Computed values

With B3LYP-D4/C-PCM with no outer waters, we obtain for [Ca(C<sub>4</sub>H<sub>4</sub>O<sub>6</sub>)(H<sub>2</sub>O)<sub>5</sub>] in water (dodecahedral, singlet, ligand bound by 2 alcohol OH and 1 carboxyl O, protonated at coordinated alcohol O ×2; ligand, in any protonation state: L-tartrate) a r(Ca–O_carboxyl) of 2.409 Å, a shortest bond length from Ca to the ligand's alcohol OH of 2.483 Å, a longest bond length from Ca to the ligand's alcohol OH of 2.625 Å, a r<sub>min</sub>(Ca–O<sub>water</sub>) of 2.434 Å and a d<sub>max</sub>(Ca–OH2) of 2.484 Å.